DFT results

CuGeSbTe [R3m] ([0001]–[11-20] shear strain: +1.2%) was studied in PBEsol (remark: without LO-TO splitting), where its highest optical phonon frequency at Γ equals 232 cm^-1.

WOI4 [P-1] was studied in rVV10, where its ω_max(Γ) of the simulation cell equals 769.1 cm^-1.

HfVZnGa [F222] was studied in r²SCAN, where its DOS within ~0.4 eV of E_F equals 0.646 states/eV per atom and its ω_max(Γ) of the simulation cell equals 248.9 cm^-1.

Ca5NbO6 [C2/m] (uniaxial [100] strain of +1.2%) was studied in HSE06, where its atomic volume equals 13 Å^3/atom.